DFT results

At the transition-state theory on r2SCAN-D4//PBE0-D3(BJ) with Lindemann falloff level, the gas-phase reaction Co(acac)2 → Co(acac)(CH3) + CH3C(O)CHCO (acac: acetylacetonate) (remark: the same calculation in ωB97M-V missed its lab check on main-group rates; the saddle lies below the separated products; a bond opens before this saddle, over an unknown barrier) shows a log10 of the upper limit to the rate constant in s⁻¹ at 300 °C in 100 Pa of N₂ of -6.2.
At the LC-ωPBE-D3(BJ)/SMD//B3LYP-D4 level, the H₃PO₄-induced splitting of the Si–N bond in a water-solvated silicon nitride cluster (Si(NH₂)₂F-NH₂) (3 extra explicit H2O, [etchant] = 1 M, associative pathway) (remark: this method missed its lab check; the change with temperature is unreliable; ωB97M-V's Si-N barriers are far below those from measured etch rates) shows a lg(k/s⁻¹) per bond from Eyring theory at 80 °C and c(etchant) = 1 mol/L of 5.7 and a lg(k/s⁻¹) per bond from Eyring theory at 160 °C and c(etchant) = 1 mol/L of 7.3.
At the rev-vdW-DF2//r2SCAN+rVV10 level, SiH₂ adsorbed on hydroxylated α-cristobalite SiO₂(101) with 4.9 single Si–OH groups per nm² (undissociated, 0.61 molecules/nm²) (remark: the same calculation in r2SCAN+rVV10 missed its lab check; at best metastable, as a reacted form is lower in r2SCAN+rVV10) shows a ΔE_ads (negative means binding) of -1.12 eV.
At the r2SCAN+rVV10 level, a free-standing Hf₀.₅Zr₀.₅O₂ slab (parent phase: polar orthorhombic Pca21, orientation: (001), cation layers: 6) (polar axis c, Hf and Zr in alternate planes, at +1.5% biaxial strain, with 1 × (OH⁻ added on the positive face and H⁺ added on the negative face) per 27 Å² cell) (remark: not checked against measurements) shows a polar displacement at the film center normalized to the bulk value (along the bulk polar direction) of 115 %, a magnitude of the lateral cation–anion polar displacement at the film's mid-thickness of 0.007 angstrom and a polar shift of the cation sublattice against the anion sublattice at the slab center, toward the positive face of 0.316 angstrom.